RPA@r2SCAN predicts that B4As3N in P-43m, No. 215 has an enthalpy of formation of 0.0 eV/atom.
DFT (PBEsol) predicts that Li2BaCaSbAs in C2/m, No. 12 (remark: doubtful: it relaxed to a cell whose proportions differ from the given one's by over 8%) has an enthalpy of formation of -1.0 eV/atom.
r2SCAN meta-GGA gives Fe7CoN2 in I4/mmm, No. 139 an enthalpy of formation of -0.1 eV/atom.
HSE06 hybrid DFT predicts that Ba2OsO6 in P-3m1 has an enthalpy of formation of -1.8 eV/atom.
r2SCAN+rVV10 gives CsLiZrF6 in P312 an enthalpy of formation of -3.7 eV/atom.
HSE06 hybrid DFT predicts that Ga3Al4P6Sb in R3m (remark: doubtful: it includes the strain energy of another functional's geometry) has an enthalpy of formation of -0.6 eV/atom.
LAK gives Li4GaBr5 in I4/m, No. 87 (remark: doubtful: it includes the strain energy of another functional's geometry) an enthalpy of formation of -1.6 eV/atom.
r2SCAN meta-GGA gives Cd2HgAsI3 in Pm an enthalpy of formation of -0.6 eV/atom.
DFT (PBEsol) predicts that kusachiite (Bi2CuO4) (remark: not the ground state) has an enthalpy of formation of -1.1 eV/atom.
DFT-LDA predicts that SnZn4Te5 in P3m1, No. 156 (remark: doubtful: it includes the strain energy of another functional's geometry) has an enthalpy of formation of -0.3 eV/atom.
PBEsol+D3(BJ) gives KNaH4N2 in Pm, No. 6 (remark: doubtful: it includes the strain energy of another functional's geometry) an enthalpy of formation of -0.4 eV/atom.
r2SCAN+SOC predicts that Mo2CuC in P63/mmc, No. 194 has an enthalpy of formation of 0.1 eV/atom.
SCAN+rVV10 gives CaH2 in P42/mnm, No. 136 an enthalpy of formation of -0.6 eV/atom. In the lab, CaH2 (orthorhombic, Pnma) shows a formation enthalpy of -186 kJ/mol.
PET-OMat-S (machine-learned potential) gives Ba2MgInAl6 in C222 an enthalpy of formation of -0.2 eV/atom.
DFT (PBEsol) gives CrNi2Ag in P4/mmm, No. 123 an enthalpy of formation of 0.1 eV/atom.
DFT-LDA gives Ca2AlTaO6 in Fm-3m, No. 225 (remark: doubtful: it includes the strain energy of another functional's geometry) an enthalpy of formation of -3.5 eV/atom.